crystal & symmetry & case & theory & remark & result \\
\hline
Pd5Cu5B2 & F-43m & Ga substituting for B, 1 in 4 & HISS & - & electronic DOS in a window of about ±0.4 eV centered on the Fermi energy 0.206 states/eV per atom \\
(001) Ti$_5$In$_6$ surface & #71 & d$_{slab}$ = 6.6 Å & r2SCAN meta-GGA & - & electronic DOS in a window of about ±0.2 eV centered on the Fermi energy 1.277 states/eV per atom \\
(10$\bar{1}$0) CsMo$_3$S$_3$ surface & #176 & d$_{slab}$ = 8.0 Å & SCAN+rVV10 & doubtful: it includes the strain energy of another functional's geometry & surface energy γ 0.27 J/m² \\
K$_2$RuO$_2$F$_4$ & #12 & neutral K monovacancy (V$_\text{K}$), 36-site supercell & GGA-PBEsol & - & calculated HOMO-LUMO energy gap ΔE$_{HL}$ 0.000 eV \\
RbKPdBr4 & Pmmm & Ba substituting for Rb, 1 in 8 & GAM & - & calculated maximum bandgap in the neighbourhood of the Fermi energy 1.062 eV; calculated HOMO-LUMO energy gap ΔE$_{HL}$ 0.000 eV \\
LaIn6 & P4/nbm & (100) surface, 9.8 Å film & r2SCAN meta-GGA & - & work function Φ 3.83 eV \\
Rb2BaO2 & C2/m & Y substituting for Ba, 1 in 7 & GGA-PBEsol & - & lattice parameter a 6.742 Å; unit-cell edge length b 3.891 Å; cell length c 11.60 Å; mean distance between the dopant and its 6 nearest neighbours 2.361 Å; change in cell volume per atom 7.785 % \\
TaMo6 & I4/mmm & (100) surface, 7.9 Å film & r2SCAN meta-GGA & - & mean nearest-neighbour (NN) spacing 2.629 Å; geometric slab thickness excluding atomic radii 6.186 Å; shortest interatomic distance 2.558 Å \\
Sr$_6$N$_2$OF$_3$ & #12 & neutral native N interstitial (N$_\text{i}$), supercell size: 36 atoms, reference: pure elements & r2SCAN+D3(BJ)-ATM & doubtful: it includes the strain energy of another functional's geometry & E$_f$ -3.64 eV \\
wadsleyite (magnesium orthosilicate) & #74 & Ti substituting for Mg (Ti$_\text{Mg}$) (site 1 of 3), 1 of 8 replaced & r2SCAN+rVV10 & - & net spin magnetic moment per cell 2 μ_B; largest single-site spin moment (m$_{max}$) 1.382 μ_B \\
TaNb$_4$Se$_2$S$_2$ & #12 & - & HSE06 hybrid DFT & - & calculated E$_g$ 0.00 eV \\
CaPt4Ga6 & P-6m2 & - & r2SCAN+rVV10 & - & electronic DOS in a window of about ±0.4 eV centered on the Fermi energy 0.354 states/eV per atom \\